DFT results

* hcp Co (space group P63/mmc): DFT (PBE) net spin moment 1.59 μ_B/atom [experimental value: saturation moment per atom = 1.7 μB (bulk)]
* Nb2O8VW (space group Pm, #6), +3% uniaxial strain along [100]: DFT (PBE) electronic DOS in a window of about ±0.4 eV centered on the Fermi energy 0.577 states/eV per atom, maximum site-projected spin moment 0.000 μB
* Ir6NiPt (space group P-6m2, #187): MACE-MPA-0 (machine-learned potential) c44 86.72 GPa, polycrystalline Poisson's ratio ν (Hill average) 0.337, longitudinal sound velocity vl (polycrystalline) 4.866 km/s, transverse sound velocity vt of the polycrystalline aggregate 2.413 km/s, θD from elastic constants 332.3 K
* NbTi3O8 (space group C222), +1.5% shear strain between [100] and [010]: DFT (PBE) (remark: doubtful) electronic DOS in a window of about ±0.4 eV centered on the Fermi energy 0.348 states/eV per atom, spin polarization near EF 26.76 %